First-principles data

* Na₃In(100) surface (I4/mmm), 9.7 Å thick: DFT-PBEsol WF 2.80 eV
* InSb₃Te₆, P substitutional on Te (PTe) (site 5 of 6) in a sheet, doped with 8.33% phosphorus: DFT-PBE (remark: doubtful) WF 4.87 eV
* tantalum(IV) sulfide, neutral Ta vacancy defect (VTa) in a sheet, supercell of 36 atoms: DFT (r2SCAN) WF 5.32 eV
* Na₆ZnGe₂(010) surface (C2/m), 7.8 Å thick: vdW-DF WF 2.51 eV
* TaSiC₂(112̄0) surface (R3m), 4.8 Å thick: DFT-PBE WF 4.52 eV
* Li3Mg2 (C2/m), (110) surface, 9.1 Å film: RPBE WF 3.11 eV
* LiAuO(100) surface (I4/mmm), 13.8 Å thick: DFT-PBE WF 5.87 eV
* CoNiSi₂(100) surface (P2₁), 13.4 Å thick: DFT-PBE WF 4.93 eV